DFT results

Calculations on Mo(CO)6 adsorbed on a full inhibitor layer of butanoic acid (bound by nPrCOOH + OH* → C4H7O2* + H2O; 3.4 per nm²), less one molecule per cell, on amorphous SiO2 with 4.1×10¹⁴ OH/cm² (A = 1.45 nm² per cell) with r2SCAN+rVV10 (remark: one patch of a glass that a learned potential made; the slab has a lower form) yield a smallest separation between an C atom of the molecule and an O atom of an inhibitor of 2.99 Å, an elevation of the precursor's Mo above the highest non-hydrogen atom of the undisturbed layer of -0.9 Å and a Bader net charge of the adsorbate of -0.02 e.